formula	symmetry	system	method	total magnetic moment per atom [μB per atom]
Ba2CoMoO6	Fm-3m	-	optB88-vdW+SOC	0.13
ZrCo5NiGe6	No. 35	-	v2-sregTM	0.04
lanthanum vanadium trioxide	No. 74	-	TM	0.00
CeCoSb2	P4/nmm	-	optB86b-vdW+SOC	0.21
iridium(IV) fluoride	No. 43	+1% biaxial strain in the (100) plane	HSE06	0.20
Pt2Co5Ni3	No. 156	at 5 GPa	PBEsol	1.12
Cs3TiF6	No. 139	-	r2SCAN	0.10
NbV2Se4Te2	No. 156	on the lattice of NbMo2Se4Te2	rev-vdW-DF2	0.27